Calculated properties

| formula | symmetry | case | theory | ionization energy [eV] |
|---|---|---|---|---|
| GeLi2PbSe4 | I-42m, no. 121 | (100) surface, slab thickness = 10.3 Å | HSE | 6.4 |
| NaLaTiO4 | P4/nmm | (100) surface, 3.7 Å film | HSE | 6.6 |